Mg₃Y₃CuZn₂ intermetallic (space group P-62m), (10-10) surface, slab thickness = 19.2 Å; DFT (PBEsol); theoretical energy gap 0.00 eV
Ta5VCr2 (space group I4/mmm); MACE-MPA-0 (machine-learned potential); cell volume per atom 16.0 Å^3/atom
CaIrO3 (space group Cmcm), In substituting for Ir, 1 in 6; r2SCAN meta-GGA; density of states within about 0.4 eV of the Fermi energy 0.499 states/eV per atom
TaFe intermetallic (space group Pm-3m); r2SCAN meta-GGA; lattice parameter a 3.061 angstrom
TiNi₂Al intermetallic (space group Fm-3m); r2SCAN+rVV10; density of states within about 0.4 eV of the Fermi energy 0.735 states/eV per atom
SnTaO3 (space group C2), (100) surface, 7.7 Å film; r2SCAN+D3(BJ)-ATM; theoretical lowest direct bandgap 0.806 eV
TiHfCN (space group Pmm2), neutral Hf-on-Ti antisite (next to 4 C and 2 N), 32-atom cell; HSE12s; density of states within about 0.4 eV of the Fermi energy 0.215 states/eV per atom
Ca3Au2AgIn3 (space group P31m), neutral Au vacancy, 27-atom cell, from the pure elements; DFT (PBEsol); defect formation enthalpy ΔH_f 1.60 eV